At the r²SCAN level, PZT 75/25 (Pb4Zr3TiO12) (space group Pm) shows a mean Bader basin volume (Pb) of 21.1 Å³, a mean Bader basin volume (Zr) of 10.1 Å³, a mean Bader basin volume (Ti) of 7.2 Å³ and a mean Bader basin volume (O) of 13.5 Å³.

According to r2SCAN+U, Bi2CoPtO8 (space group Cmmm) has a magnetic moment of 0.00 μB/atom.